Simulation summary

We ran TASK on InGa4P3As2 (space group R3m) and found that its computed energy band gap is 1.70 eV.

We ran GLLB-SC on ordered CdS0.25Se0.5Te0.25 (space group P-4m2, no. 115) (at 4 GPa) and found that its computed energy band gap is 1.41 eV.